{"compound": "atomic H adsorbed on Ru(0001) precovered with 1.3 dmpd per nm²", "system": "1.59 nm² cell, dmpd: 2,4-dimethylpentadienyl", "method": "rev-vdW-DF2", "remark": "this method missed its lab check on clean surfaces", "formation energy (against H2(g)) [eV]": -0.57}